Calculated properties

HSE06 hybrid DFT run on Mg2SnSiAs4 (space group No. 82), (100) surface plane, slab thickness = 6.0 Å finished: E_vac − E_CBM = 3.74 eV